First-principles data

HSE06 on r2SCAN geometries predicts that a Zn atom (neighbours O at 1.94, 1.96 and 2.05 Å; nearest metal Zn at 2.81 Å; 1.9 Å from the defect) with the most spin in its sphere at an O vacancy holding one H (charge 0; as H on metal; the missing O was bonded to 1 In, 1 Ga and 2 Zn; nearest metals Zn at 1.7 Å, Zn at 1.9 Å, Ga at 2.2 Å, In at 2.3 Å and Zn at 2.8 Å) in amorphous InGaZnO_x (In/Ga/Zn molar ratio 1/3/6) (remark: not checked against measurements; a learned potential made the glass; it may ionize in a larger cell; the isotropic part lacks core polarization; this form is never the stable one in HSE06) has an isotropic ⁶⁷Zn hyperfine coupling of 369 MHz, a principal ⁶⁷Zn hyperfine value (smallest in size) of 359 MHz, a principal ⁶⁷Zn hyperfine value (middle in size) of 361 MHz and a principal ⁶⁷Zn hyperfine value (largest in size) of 388 MHz. LAK on r2SCAN geometries predicts that a Zn atom (neighbours O at 1.99, 2.03, 2.05 and 2.07 Å; H at 1.71 Å; nearest metal Zn at 2.91 Å; 1.71 Å from the defect) at interstitial H (charge 0; as H on metal; nearest metals Zn at 1.7 Å, Zn at 1.7 Å, Ga at 2.7 Å, Zn at 3.1 Å and In at 3.2 Å) in amorphous InGaZnO_x (In/Ga/Zn molar ratio 1/1/2) (remark: a learned potential made the glass; the structure isn't a minimum in HSE06; the isotropic part lacks core polarization; this form is never the stable one in HSE06) has an isotropic ⁶⁷Zn hyperfine coupling of -28.8 MHz, a principal ⁶⁷Zn hyperfine value (smallest in size) of -16.0 MHz, a principal ⁶⁷Zn hyperfine value (middle in size) of -25.7 MHz and a principal ⁶⁷Zn hyperfine value (largest in size) of -44.6 MHz. LAK on r2SCAN geometries gives a Zn atom (neighbours O at 1.96, 1.97, 1.98 and 2.01 Å; nearest metal Zn at 2.89 Å; 5.02 Å from the defect) at an O vacancy (charge +1; the missing O was bonded to 2 In and 1 Ga; nearest metals Ga at 1.9 Å, In at 2.0 Å, In at 2.5 Å, Ga at 3.3 Å and In at 3.7 Å) in reduced-density amorphous InGaZnO4 (ρ = 4.75 g cm⁻³) (remark: not checked against measurements; a learned potential made the glass; the isotropic part lacks core polarization; this form is never the stable one in HSE06) an isotropic ⁶⁷Zn hyperfine coupling of 10.6 MHz, a principal ⁶⁷Zn hyperfine value (smallest in size) of 9.8 MHz, a principal ⁶⁷Zn hyperfine value (middle in size) of 9.9 MHz and a principal ⁶⁷Zn hyperfine value (largest in size) of 12.1 MHz. LAK on r2SCAN geometries predicts that a Zn atom (neighbours O at 1.89, 1.99 and 2.00 Å; nearest metal Zn at 2.85 Å; 2.96 Å from the defect) at an O vacancy (charge +1; the missing O was bonded to 2 Ga and 1 Zn; nearest metals Ga at 1.7 Å, Ga at 2.9 Å, Zn at 3.0 Å, Ga at 3.0 Å and Ga at 3.7 Å) in amorphous gallium zinc oxide with an atomic Ga:Zn ratio of 1:1 (remark: not checked against measurements; a learned potential made the glass; the isotropic part lacks core polarization; this form is never the stable one in HSE06) has an isotropic ⁶⁷Zn hyperfine coupling of 2.4 MHz, a principal ⁶⁷Zn hyperfine value (smallest in size) of 2.0 MHz, a principal ⁶⁷Zn hyperfine value (middle in size) of 2.1 MHz and a principal ⁶⁷Zn hyperfine value (largest in size) of 3.0 MHz. HSE06 on r2SCAN geometries predicts that a Zn atom (neighbours O at 1.92, 1.96 and 1.98 Å; nearest metal Zn at 2.64 Å; 2.08 Å from the defect) at an O vacancy (charge +1; the missing O was bonded to 4 Zn; nearest metals Zn at 1.7 Å, Zn at 1.9 Å, Zn at 2.1 Å, Zn at 2.5 Å and Zn at 3.4 Å) in amorphous gallium zinc oxide with an atomic Ga:Zn ratio of 1:5 (remark: not checked against measurements; a learned potential made the glass; the isotropic part lacks core polarization; this form is never the stable one in HSE06) has an isotropic ⁶⁷Zn hyperfine coupling of 138 MHz, a principal ⁶⁷Zn hyperfine value (smallest in size) of 127 MHz, a principal ⁶⁷Zn hyperfine value (middle in size) of 130 MHz and a principal ⁶⁷Zn hyperfine value (largest in size) of 156 MHz. r2SCAN meta-GGA gives a Zn atom (neighbours O at 1.92, 1.92 and 2.04 Å; nearest metal Zn at 2.69 Å; 1.98 Å from the defect) at an O vacancy (charge +1; the missing O was bonded to 1 In and 3 Zn; nearest metals Zn at 2.0 Å, In at 2.0 Å, Zn at 2.3 Å, Zn at 2.4 Å and Zn at 3.6 Å) in amorphous In-Zn oxide (In:Zn = 1:5) (remark: not checked against measurements; a learned potential made the glass; the isotropic part lacks core polarization; this form is never the stable one in HSE06) an isotropic ⁶⁷Zn hyperfine coupling of 83.0 MHz, a principal ⁶⁷Zn hyperfine value (smallest in size) of 75.0 MHz, a principal ⁶⁷Zn hyperfine value (middle in size) of 79.0 MHz and a principal ⁶⁷Zn hyperfine value (largest in size) of 97.0 MHz. HSE06 on r2SCAN geometries gives a Zn atom (neighbours O at 1.85, 1.94, 1.96 and 2.06 Å; nearest metal Zn at 2.75 Å; 4.87 Å from the defect) at an O vacancy holding one H (charge 0; as H on metal; the missing O was bonded to 2 Ga and 1 Zn; nearest metals Zn at 1.6 Å, Ga at 1.8 Å, Zn at 3.0 Å, Ga at 3.0 Å and Zn at 3.4 Å) in amorphous gallium zinc oxide with an atomic Ga:Zn ratio of 1:2 (remark: not checked against measurements; a learned potential made the glass; the isotropic part lacks core polarization; this form is never the stable one in HSE06) an isotropic ⁶⁷Zn hyperfine coupling of -5.8 MHz, a principal ⁶⁷Zn hyperfine value (smallest in size) of -5.3 MHz, a principal ⁶⁷Zn hyperfine value (middle in size) of -5.9 MHz and a principal ⁶⁷Zn hyperfine value (largest in size) of -6.3 MHz. LAK on r2SCAN geometries gives a Zn atom (neighbours O at 1.91, 1.97, 2.00 and 2.31 Å; nearest metal Ga at 2.82 Å; 2.06 Å from the defect) at an O vacancy (charge +1; the missing O was bonded to 2 Ga and 1 Zn; nearest metals Ga at 1.8 Å, Ga at 1.8 Å, Zn at 2.1 Å, Ga at 2.9 Å and Zn at 3.5 Å) in amorphous In-Ga-Zn oxide (In:Ga:Zn = 1:3:2) (remark: not checked against measurements; a learned potential made the glass; the isotropic part lacks core polarization; this form is never the stable one in HSE06) an isotropic ⁶⁷Zn hyperfine coupling of -15.7 MHz, a principal ⁶⁷Zn hyperfine value (smallest in size) of -7.5 MHz, a principal ⁶⁷Zn hyperfine value (middle in size) of -19.4 MHz and a principal ⁶⁷Zn hyperfine value (largest in size) of -20.2 MHz. HSE06 on r2SCAN geometries gives a Zn atom (neighbours O at 1.94, 1.95, 2.03 and 2.04 Å; H at 1.85 Å; nearest metal In at 2.85 Å; 1.85 Å from the defect) at interstitial H (charge 0; as H on metal; nearest metals Zn at 1.8 Å, Zn at 2.0 Å, In at 2.3 Å, In at 3.0 Å and Zn at 3.1 Å) in amorphous indium zinc oxide with an atomic In:Zn ratio of 1:3 (remark: a learned potential made the glass; the structure isn't a minimum in HSE06; the isotropic part lacks core polarization; this form is never the stable one in HSE06) an isotropic ⁶⁷Zn hyperfine coupling of -42.5 MHz, a principal ⁶⁷Zn hyperfine value (smallest in size) of -35.0 MHz, a principal ⁶⁷Zn hyperfine value (middle in size) of -40.7 MHz and a principal ⁶⁷Zn hyperfine value (largest in size) of -51.9 MHz.